DFT-r2SCAN predicts that Ru3SiGe4 (P3m1) has a unit-cell edge length a of 3.898 angstrom, a unit cell dimension c of 10.74 angstrom, a mass density of 7.303 g/cm^3, an average distance from each atom to its closest neighbor of 2.428 angstrom, a minimum first-shell coordination distance d$_{min}$ of Si of 2.399 angstrom and a first-shell Si bond distance (max.) of 2.583 angstrom.

GW (G0W0 from PBE) predicts that AlSc$_{2}$N$_{3}$ (P$\bar{3}$m1) (at the lattice parameters of Sc$_{2}$GaN$_{3}$) has a theoretical energy band gap of 1.35 eV.